zinc-blende AlP (space group F-43m)
functional: GW (G0W0 from PBE)
calculated band gap: 2.3 eV
experiment: band gap = 2.5 eV (sphalerite, 298 K)